First-principles data

## Cl8CoCsFe2 (#2)
HSE results
theoretical band gap: 0.5 eV

## IrNbNiV (#47)
r²SCAN results
field gradient's asymmetry (V): 0.03

## Be2N3P (#36)
r²SCAN results
remark: signs depend on the cell's orientation
ions' part of the Pockels coefficient (r42): -0.22 pm/V
ions' part of the Pockels coefficient (r23): -0.24 pm/V

## Pt6Rh5V (#71)
r2SCAN + SOC results
orbital moments (spins along a, V): 0.028 μB
orbital moments (spins along b, V): 0.002 μB

## CCa4N4 (#62), calculated at 300 K
r²SCAN results
median lifetime (heat carriers along the worst direction): 6.2 ps

## Ag3AsSe4 (#121)
HSE06 + SOC results
undoped Seebeck coefficient (300 K): -726 μV/K
undoped Seebeck coefficient (600 K): -342 μV/K
undoped Seebeck coefficient (900 K): -215 μV/K

## Bi2O3(010) (P21/c)/MoSe2(0001) (P63/mmc) heterojunction
r2SCAN+rVV10 with HSE06 band edges results
remark: this method missed its lab check
conduction offset (film less substrate): 1.07 eV

## Mg2O8Te3 (#15)
r²SCAN results
hole polaron mass: 5.8 m_e

## AuLaPdSn (#186)
r²SCAN results
field gradient Vzz (Au): 6.26 ×10²¹ V/m²
field gradient's asymmetry (Au): 0.00
quadrupole coupling size (Au): 82.8 MHz
highest NQR line (Au): 41.4 MHz

## AuCa3Si3 (#12)
r²SCAN results
field gradient Vzz (Au): 45.9 ×10²¹ V/m²
field gradient's asymmetry (Au): 0.01
quadrupole coupling size (Au): 608 MHz
highest NQR line (Au): 304 MHz

## IrNSnSr2 (#123), iridium-193 Mössbauer spectra
r²SCAN results
quadrupole splitting (Ir): -8.56 mm/s
field gradient Vzz (Ir): -55.5 ×10²¹ V/m²
field gradient's asymmetry (Ir): 0.00

## Ba6FIr (#148)
r²SCAN results
field gradient Vzz (Ba): -3.81 ×10²¹ V/m²
field gradient's asymmetry (Ba): 0.64
quadrupole coupling size (Ba): 21.7 MHz
highest NQR line (Ba): 11.6 MHz
field gradient Vzz (Ir): -0.23 ×10²¹ V/m²
field gradient's asymmetry (Ir): 0.00